Computed values

At the r²SCAN level, ZnMoO4 (P-1, #2) shows a bulk modulus K of 73 GPa.
At the r2SCAN+U level, Bi2CdMnO6 (R3) shows a bulk modulus K of 109 GPa.
At the r²SCAN level, LaAuO2 (P2/c, #13) shows a bulk modulus K of 107 GPa.
At the GGA-PBEsol level, P2O5 (C2/c, #15) shows a bulk modulus K of 165 GPa. In the lab, P2O5 (amorphous) shows a bulk modulus of 24.8 GPa (293 K).
At the GGA-PBEsol level, MnIrSi3 (Pbcn, #60) shows a bulk modulus K of 216 GPa.
According to GGA-PBEsol, Ta2CuC (P63/mmc, #194) has a bulk modulus K of 217 GPa.
At the r²SCAN level, W4FeB4 (C2/m, #12) shows a bulk modulus K of 343 GPa.
According to r²SCAN, KSr2Hg2V3O12 (I41/acd, #142) has a bulk modulus K of 83 GPa.